Q: What does r2SCAN on r2SCAN+rVV10 geometries give for an N atom (bonded to 2 C and Sn, and to W of the surface; one of 2 alike) of intact adsorbed Sn(NMe2)4 on bare W(110) (coverage 0.88 per nm²) (remark: at best metastable, as a reacted form is lower)?
A: The Bader effective charge of nitrogen in the ground state is -1.28 e, the final-state partial charge on N from Bader analysis, including the charge of the core hole is -1.23 e and the extra electrons in the adsorbate's Bader volumes with the core hole relative to the ground state (overestimate of charge transfer) is 0.64.

Task: estimate the LAK on r2SCAN geometries result for an O atom (bonded to 3 Ga at 1.86 to 1.92 Å) in amorphous ternary oxide containing gallium and zinc in a mole ratio of 1 to 5 (defect-free, melt-quenched sample 3) (remark: such values missed their lab check; a learned potential made the glass).
Answer: ¹⁷O NMR quadrupolar coupling parameter C_Q 5.85 MHz

Task: estimate the r2SCAN molecular dynamics result for one impact of a neutral 50 eV Ar atom on bare Si0.5Ge0.5(100), with buckled dimers (p(2×2)) (incident along the normal, on a line that passes 0.80 Å from Ge at the top and 1.81 Å from Ge 1.5 Å below the top, slab at 0 K, depths below the host's highest atom, negative above it) (remark: one trajectory, not a mean).
Answer: kinetic energy of the substrate at t = 0.8 fs 0.00 eV, kinetic energy of the substrate at t = 5 fs 0.00 eV, kinetic energy of the substrate at t = 9.2 fs 0.00 eV, kinetic energy of the substrate at t = 13.5 fs 0.05 eV, kinetic energy of the substrate at t = 18 fs 1.47 eV and kinetic energy of the substrate at t = 20.2 fs 5.96 eV

Q: What does r2SCAN meta-GGA give for a defect pair of magnesium replacing indium and magnesium replacing indium (Mg_In–Mg_In) in cubic indium(III) oxide (minimum-energy configuration at every charge state) (remark: the pair may not be bound; not checked against measurements)?
A: The lowest eigenvalue of the elastic dipole tensor in charge state -2, with the Fermi level at the VBM (positive for lattice expansion) is -8.2 eV, the intermediate principal value of the force dipole tensor (elastic dipole, positive for dilation of the crystal) in the -2 charge state, E_F at the valence band top is -7.4 eV and the highest principal component of the elastic dipole tensor, P_max (charge state -2, Fermi level at the valence band maximum, positive for expansion of the host) is -7.2 eV.

Task: estimate the TASK result for N_O near the a-SiO2/a-InGaZnO4 interface (in the amorphous InGaZnO4, 6.5 Å away from interface 1) (remark: one site in one model; shallow levels aren't counted; includes a wider rearrangement of the stack; a lower state of another sort isn't counted; a more oxidized form may be more stable).
Answer: thermodynamically stable charge state with E_F at the valence band maximum of amorphous InGaZnO4 5 e and equilibrium charge state at E_F = E_C in a-InGaZnO4 -1 e

Q: What does r2SCAN with HSE06 band edges give for Sb on Zn's site in MgZn3Se4 [P-43m] (an ordered alloy) (remark: the host's gap may be too narrow)?
A: The (+1/+2) thermodynamic transition level above the valence band edge is 0.39 eV, the (+1/+2) thermodynamic transition level below the conduction band edge is 2.25 eV, the (0/+1) thermodynamic transition level above the valence band edge is 1.94 eV, the (0/+1) thermodynamic transition level below the conduction band edge is 0.70 eV, the (-1/0) thermodynamic transition level above the valence band edge is 2.48 eV and the (-1/0) thermodynamic transition level below the conduction band edge is 0.16 eV.

Q: What does r2SCAN+rVV10 give for a ferroelectric o-phase (Pca21) Hf0.5Zr0.5O2 (001) layer between two grounded Ta (110) contacts (8 cation planes thick, ordered alloy, bcc Ta strained to fit the film, abrupt single-domain model, polarization counted from cubic fluorite, polarized from bottom to top, with one O moved from the film's outermost layer into the electrode at the bottom interface, one per 79 Å², neutral cell) (remark: not checked against measurements)?
A: The relaxed vacancy–Zr nearest-neighbor distance is 2.30 Å, the relaxed vacancy–Ta nearest-neighbor distance is 2.10 Å, the relaxed vacancy–O nearest-neighbor distance is 2.50 Å, the relaxed vacancy–Hf nearest-neighbor distance is 2.32 Å and the relaxed d_min(O–Ta) for the moved O is 2.08 Å.

Q: What does r2SCAN meta-GGA give for Ti on Al's site in zinc-blende AlAs [F-43m] (in its lowest form at each charge) (remark: not checked against measurements)?
A: The relaxation volume ΔV_rel of the -1 charge state, Fermi energy at the valence band edge is 8.3 Å3, the relaxation volume at charge -1, Fermi level at the bottom of the conduction band is 11.4 Å3, the sensitivity of the defect formation energy to biaxial tensile strain in the (001) plane, charge state -1, electron chemical potential at the VBM is -41 meV/% and the linear coefficient of E_f(ε) for uniaxial stress in the [110] direction, ε > 0 in tension, charge state -1, ε_F at the VBM is -20 meV/%.

Task: estimate the harmonic transition-state theory on r2SCAN+rVV10//rev-vdW-DF2 result for the reaction CH3CH(CH3)OH* → CH3CH(CH3)O* + H* on Mo(110) precovered with 10.7 O per nm² (1.12 nm² cell) (remark: the same calculation in rev-vdW-DF2 missed its lab check on clean surfaces' barriers; the layer has a lower arrangement that the search missed; may be too fast, as any rise to the separated fragments isn't counted).
Answer: 200 °C forward rate constant, log10(k/s⁻¹) 6.8, 300 °C forward rate constant, log10(k/s⁻¹) 7.9 and 400 °C forward rate constant, log10(k/s⁻¹) 8.7

Task: estimate the r2SCAN meta-GGA result for cadmium replacing aluminum (Cd_Al) in B3 aluminum phosphide.
Answer: Bader charge of the Cd atom in charge state -1 0.58 e

Q: What does RPBE on rescaled r2SCAN geometries give for Ni2Al3 [P-3m1] (remark: not checked against measurements)?
A: The bulk ballistic conductance per unit area along [10-10] at 300 K is 0.584 ×10¹⁵ S/m².

Task: estimate the CCSD(T)//ωB97X-D3(BJ) result for the vapor-phase conversion of SiCl(CH3)3 and NH2 into SiCl(CH2)(CH3)2 and NH3 by an abstraction mechanism (remark: the same calculation in ωB97M-V missed its lab check on activation energies).
Answer: enthalpy of activation at 298 K (doublet pathway, from separated reactants) 34.7 kJ/mol